Simulation summary

Formula  Symmetry  Functional  Estimated E_abs (Ce³⁺, lowest 4f→5d) [eV]
Gd2HfMgO8Rb4  Cmcm  r2SCAN+U ΔSCF, scaled to measurement  2.07